formula	space group	system	functional	remark	result
Sr3RhZn3	C2/m	-	r2SCAN+rVV10	-	density 5.01 g/cm³; energy above competing phases 17 meV/atom; cohesive energy 2.66 eV/atom; states at Fermi level 0.61 per eV per atom
La2FeAlO6	R-3	-	r2SCAN+U	-	largest atomic moment 4.00 μB; magnetisation 0.00 T; lead of parallel spins over the best other order -12 meV per magnetic atom
MgZn2Te3	Cc	interstitial Cu	r2SCAN+rVV10	may include the filling of a band	binding energy of one added Cu atom -2.49 eV
CaV2O6	C2/m	-	r2SCAN	-	shear modulus 29 GPa; Young's modulus 68 GPa
Gd2HgO4 (100)	C2/m	-	r2SCAN	-	surface energy 0.63 J/m2
Ta2Mn3Ir (01-12)	R-3m	-	r2SCAN	-	surface energy 2.62 J/m2
AgIn(SeO4)2 (001)	C2/m	-	r2SCAN	-	ionization energy 6.12 eV
Ca2Ga2O2Se3	Pbcn	-	HSE06	-	energy of formation -1.71 eV/atom
Y4Te3	Cmmm	-	r2SCAN	-	net moment 0.00 μB/atom
LiAg23S8F8	P1	(01-1) surface	r2SCAN	-	surface energy 0.34 J/m2
LiCu2P2	I4/mmm	-	r2SCAN	-	elongation of the equilibrium shape 1.12; flatness of the equilibrium shape 1; share of the equilibrium shape on its main form of face 61 %; mean surface energy of the equilibrium shape 0.73 J/m²; formation energy of a 5 nm particle -0.301 eV per atom; sphericity of the equilibrium shape 0.92
ZrCdZn2	P4/mmm	no spin	r2SCAN	-	computed band gap 0.00 eV
PdCu2Se	Cmcm	-	r2SCAN	-	energy of formation -0.07 eV/atom
HfGaGe	Cmcm	-	r2SCAN	-	energy of formation -0.49 eV/atom
Ag4TeSe5	I4/m	-	r2SCAN	-	bulk modulus 68 GPa
Zr5N2	C2/c	(311) surface	r2SCAN	-	surface energy 2.11 J/m2
HfTi3N4 (201)	Cmmm	-	RPBE	on (201), N next to Hf, H to N	energy of NH3's fragments side by side in RPBE -0.10 eV
MgZnTi2O6	R3	-	r2SCAN+rVV10	-	bulk modulus 190 GPa
Y2In	P63/mmc	(10-12) surface	PBEsol	-	surface energy 1.18 J/m2
Sc2NbCrC3	C2/m	-	r2SCAN	-	computed band gap 0.00 eV
Sc3AuN	Pm-3m	-	r2SCAN	-	density 6.82 g/cm³; energy above competing phases 44 meV/atom; cohesive energy 5.35 eV/atom; states at Fermi level 1.21 per eV per atom
Mn2In2O7	Fd-3m	-	r2SCAN+U	-	volume 10.5 Å³/atom
Sr3CaHf4O12	Pm	-	r2SCAN	-	computed least direct gap 4.82 eV
ZrCu5B2	Immm	-	r2SCAN	-	density 7.92 g/cm³; energy above competing phases 308 meV/atom; cohesive energy 4.78 eV/atom; states at Fermi level 0.38 per eV per atom